AlIn2As3 (10-10) surface (P63mc, #186), t_film = 3.6 Å by PBEsol → electron affinity (EA) 3.59 eV